First-principles data

[r²SCAN] Ca2BiTlS5 (space group Cmc21), at 6 GPa: electron band mass = 0.18 m₀
[r²SCAN] Hg3MgSe2Te2 (space group R3m): volume per atom = 31.8 A^3/atom
[GGA-PBEsol] Hf3BN2 (space group Immm): calculated band gap = 0.00 eV
[GGA-PBEsol] trigonal TaFe₂P₂ (space group P3̄m1): E_form = -0.69 eV atom⁻¹
[PET-MAD-S 1.6 (machine-learned potential)] triclinic ordered ZnSiAs₀.₅PSb₀.₅ (space group P1): volume per atom = 21.5 A^3/atom
[GGA-PBEsol] orthorhombic CuInSn (space group Fmm2): density of electronic states g(E) within roughly 0.4 eV on either side of the Fermi level = 0.349 states/eV per atom, total-energy difference E − E(ordered P42/mmc) = 2.276 meV atom⁻¹
[r2SCAN+rVV10] trigonal Sn₂ZrS₃Te₃ (space group P3m1): calculated band gap = 0.00 eV
[LDA+U] monoclinic NiC₂N₂SeS (space group Cm), magnetic moments in a 120° spiral (remark: doubtful): ΔE with respect to the FM-start solution = 4.703 meV per Ni atom